compound; case; method; remark; result
dissociation of adsorbed CH2N into adsorbed CH2 and N on Co(0001); -; r²SCAN+rVV10//rev-vdW-DF2; not checked against measurements; reaction energy (each species adsorbed separately) 0.65 eV
the reaction AlH3Cl* + TiCl3* → TiHCl3* + AlH2Cl* on Al-terminated γ-TiAl(110); -; optB88-vdW//rev-vdW-DF2; "this method puts whole depositions too far uphill; a bond is so stretched that an adsorbate may be little more than its pieces"; reaction energy (each species adsorbed separately) -0.27 eV
a-SiO2 (4.1 OH/nm²); "reaction O-H* + Hf(MeCp)2Me(OMe) → O-Hf(MeCp)2Me* + MeOH (Hf(MeCp)2Me(OMe) = methoxo(methyl)bis(methylcyclopentadienyl)hafnium) at a full inhibitor layer of acetic acid (bound by AcOH + OH* → C2H3O2* + H2O; 3.4 per nm²), 1.45 nm² periodic slab model"; r²SCAN+rVV10; "not checked against measurements; a spectator ligand has slipped on or left its metal; one patch of a glass that a learned potential made; the slab has a lower form"; "reaction energy (from the separated reactants to the adsorbed products) 1.15 eV; reaction energy (from the separated reactants to the separated products) 1.37 eV"
4H-SiC(0001) surface with each outermost Si atom capped by a single H; reaction Si-H* + RuO4 → Si-(RuO4·H)*, 0.98 nm² periodic slab model; rev-vdW-DF2//r²SCAN+rVV10; "not checked against measurements; on the hexagonally stacked one of this polytype's two terraces"; reaction energy (from the separated reactants to the adsorbed products) -2.55 eV
a-HfO2 (6.7 OH/nm²); "reaction O-H* + HfCl4 → O-HfCl3* + HCl at a full inhibitor layer of (dimethylamino)trimethylsilane (bound by SiMe3(NMe2) + H* → SiC3H9* + C2H7N; 2.5 per nm²), less one molecule per cell,, 1.19 nm² periodic slab model"; optB88-vdW//r²SCAN+rVV10; "not checked against measurements; one patch of a glass that a learned potential made; other bonds change too"; reaction energy (from the separated reactants to the separated products) -0.86 eV
otherwise unpassivated Si(001)-(2×1); reaction CH3* + H* → CH4(g) (recombinative desorption) at the two atoms of one dimer (Si-CH3 and Si-H), 2.36 nm² simulation cell; RPBE//r²SCAN+rVV10; not checked against measurements; reaction energy (to the separated products) 1.29 eV
the reaction CHNH* → CH* + NH* on Ni/Si-terminated NiSi(010) (axes b < a < c); -; rev-vdW-DF2; not checked against measurements; reaction energy (each species adsorbed separately) -0.63 eV
the reaction cyclo[C(CH2CH3)(O)CHCCHCHCH]* → CH3CH2C(O)CHCCHCHCH* on Ru(0001); -; optB88-vdW//rev-vdW-DF2; not checked against measurements; reaction energy (each species adsorbed separately) -0.56 eV
amorphous Ta2O5 with 4.7 OH per nm²; "reaction [C2H5O]* + Hf(NMe2)4 → NMe2* + [C2H5O]Hf(NMe2)3 (Hf(NMe2)4 = tetrakis(dimethylamido)hafnium) at a full inhibitor layer of ethanol (bound by EtOH + OH* → C2H5O* + H2O; 4.7 per nm²), less one molecule per cell,, 1.27 nm² cell"; r²SCAN+rVV10; "not checked against measurements; one patch of a glass that a learned potential made; the slab has a lower form"; reaction energy (from the separated reactants to the separated products) -0.17 eV
reaction HBr* + O* → OH* + Br* on Si-terminated hexagonal MoSi2(10-11); -; optB88-vdW//rev-vdW-DF2; "not checked against measurements; the surface itself rearranges"; reaction energy (each species adsorbed separately) -1.28 eV
reaction of adsorbed N₂H₄ with adsorbed Cl to produce adsorbed NH₂NH and HCl on the Mo/N-terminated (001) surface of β-Mo₂N; -; r²SCAN+rVV10//rev-vdW-DF2; not checked against measurements; reaction energy (each species adsorbed separately) 1.43 eV
the reaction Cu(Me-amd)* → Cu* + Me-amd* on Al-terminated θ-CuAl2(001); Me-amd: N,N'-dimethylacetamidinate; r²SCAN+rVV10//rev-vdW-DF2; "this method puts whole depositions too far uphill; the surface itself rearranges"; reaction energy (each species adsorbed separately) -0.39 eV
dissociation of adsorbed C2H5 into adsorbed CH3CH and H on Mo(111); -; r²SCAN+rVV10//rev-vdW-DF2; not checked against measurements; reaction energy (each species adsorbed separately) 0.02 eV
cyclo[CCCH2CH2CH(O)CCHCH2]_ad → CCHCH2CCCH2CH2CHO_ad on the (211) surface of Ir; -; rev-vdW-DF2; not checked against measurements; reaction energy (each species adsorbed separately) -0.65 eV
the reaction Rh(CH2CHCH2)2(CH2CHCH)* → Rh(CH2CHCH2)2* + CH2CHCH* on Al/Rh-terminated RhAl(110); -; r²SCAN+rVV10//rev-vdW-DF2; this method puts whole depositions too far uphill; reaction energy (each species adsorbed separately) -0.38 eV
the reaction SiH2SiH2* → 2 SiH2* on Si-terminated C54-TiSi2(111); -; RPBE//rev-vdW-DF2; not checked against measurements; reaction energy (each species adsorbed separately) -0.15 eV
the reaction SiFI2* → SiI2* + F* on Co/Si-terminated CoSi(100); -; RPBE//rev-vdW-DF2; not checked against measurements; reaction energy (each species adsorbed separately) 0.19 eV
reaction TiH(N(CH3)2)2Cl* + H* → Ti(N(CH3)2)2Cl* + H2* on Al-terminated Al3Ti(110); -; r²SCAN+rVV10//rev-vdW-DF2; this method puts whole depositions too far uphill; reaction energy (each species adsorbed separately) 0.61 eV
the reaction CH3N(CH)CCH2* → CH3N(CH)CCH* + H* on Al/Co-terminated CoAl(110); -; optB88-vdW//rev-vdW-DF2; not checked against measurements; reaction energy (each species adsorbed separately) -0.56 eV
surface reaction SiHN(C(CH3)(NCH(CH3)2))(CH(CH3)2)(ads) → iPr-amd(ads) + SiH(ads) on Cu(111); iPr-amd: N,N'-diisopropylacetamidinate; r²SCAN+rVV10//rev-vdW-DF2; not checked against measurements; reaction energy (each species adsorbed separately) 0.24 eV
clean W(110); "reaction Mo(NMe2)4 → Mo(NMe2)3* + NMe2* (Mo(NMe2)4 = tetrakis(dimethylamido)molybdenum) at a full inhibitor layer of acetylacetone (enol) (bound by Hacac → C5H7O2* + ½ H2; 2.7 per nm²), less one molecule per cell,, 1.48 nm² periodic slab model"; rev-vdW-DF2//r²SCAN+rVV10; not checked against measurements; reaction energy (from the separated reactants to the adsorbed products) 0.10 eV
reaction ring-C6* → chain-C6* on Ni-terminated δ-Ni2Si(100) (axes b < a < c); chain-C6: a chain of bare carbon atoms, ring-C6: a ring of bare carbon atoms; r²SCAN+rVV10//rev-vdW-DF2; not checked against measurements; reaction energy (each species adsorbed separately) -1.62 eV
otherwise hydrogen-covered silicon (001)-(2×1) surface with a germanium top layer; "reaction Cl* + H* → HCl(g) (recombinative desorption; both atoms leave one Ge atom) with both atoms from the first of two neighbouring top atoms that aren't dimerised (GeH-Cl and GeH-H), 2.36 nm² simulation cell"; rev-vdW-DF2//r²SCAN+rVV10; not checked against measurements; "reaction energy (to the separated products) 1.20 eV; reaction energy (to the adsorbed products, before desorption) 1.00 eV; desorption energy of the gaseous product 0.20 eV"
reaction (EtCp)* → cyclo[C(CHCH3)CHCHCHCH]* + H* on Al/Ni-terminated NiAl(110); -; optB88-vdW//rev-vdW-DF2; not checked against measurements; reaction energy (each species adsorbed separately) 0.20 eV
NH2/NH-terminated amorphous Si3N4 (4.3 NH2/nm², 4.3 NH/nm²); "reaction N-H* + Hf(NMe2)4 → N-Hf(NMe2)3* + HNMe2 (Hf(NMe2)4 = tetrakis(dimethylamido)hafnium) at a full inhibitor layer of trichloro(propyl)silane (bound by Si(nPr)Cl3 + H* → SiC3H7Cl2* + HCl; 2.6 per nm²), 1.16 nm² periodic slab model"; HSE06-D3(BJ)//r²SCAN+rVV10; "not checked against measurements; its edge-sharing tetrahedra may be unusually reactive; one patch of a glass that a learned potential made; the separated products may be too high; the slab has a lower form"; reaction energy (from the separated reactants to the separated products) 0.06 eV
a-Al2O3 (7.2 OH/nm²); "reaction O-H* + MoO2Cl2 → O-MoO2Cl* + HCl at a full inhibitor layer of phenol (bound by phenol + OH* → C6H5O* + H2O; 3.6 per nm²), 1.11 nm² periodic slab model"; rev-vdW-DF2//r²SCAN+rVV10; "not checked against measurements; one patch of a glass that a learned potential made; the slab has a lower form"; reaction energy (from the separated reactants to the adsorbed products) 0.41 eV
*Ti(NH2)I → *Ti(NH2) + *I on the N/Ti-terminated TiN(100) facet; -; RPBE//rev-vdW-DF2; this method puts whole depositions too far uphill; reaction energy (each species adsorbed separately) 1.32 eV
model native oxide of W: a-WO3, 4.1 OH nm⁻²; reaction H2 → H* + H*, 1.46 nm² periodic slab model; rev-vdW-DF2//r²SCAN+rVV10; "not checked against measurements; one patch of a glass that a learned potential made"; reaction energy (from the separated reactants to the adsorbed products) 0.98 eV
vitreous GeS2; reaction S-S + HF → S-F + H-S of one molecule with one S-S bond, at one 2.05 Å bond picked as typical, with the attacked S bonded to 1 S and 1 Ge, and the leaving S to 2 S at an angle of 107° to the bond; r²SCAN on r²SCAN+rVV10 geometries; "the same calculation in r2SCAN+rVV10 missed its lab check on reaction energies; a learned potential made the glass"; reaction energy (from the free gas and the empty glass, negative if favourable) 1.45 eV
Si40O70 model of amorphous SiOₓ with x = 1.75; reaction Si-Si + HF → Si-F + H-Si of one molecule with one Si-Si bond, at one 2.35 Å bond picked for a low product, with the attacked Si bonded to 3 O and 1 Si, and the leaving Si to 3 O and 1 Si at angles of 106°, 111° and 113° to the bond; PBE0-D3(BJ) on r²SCAN+rVV10 geometries; "the same calculation in r2SCAN+rVV10 missed its lab check on reaction energies; the glass is a bond-switching model"; reaction energy (from the free gas and the empty glass, negative if favourable) -1.74 eV
the reaction SiCl2N(C(CH3)(NCH3))(CH3)* → SiClN(C(CH3)(NCH3))(CH3)* + Cl* on Ru/Si-terminated CsCl-type RuSi(110); -; rev-vdW-DF2; not checked against measurements; reaction energy (each species adsorbed separately) 0.26 eV
dissociation of adsorbed Al(CH3)3Cl into adsorbed Al(CH3)3 and Cl on Rh(111); -; optB88-vdW//rev-vdW-DF2; "this method puts whole depositions too far uphill; a pose with a barely broken bond is lower"; reaction energy (each species adsorbed separately) -1.13 eV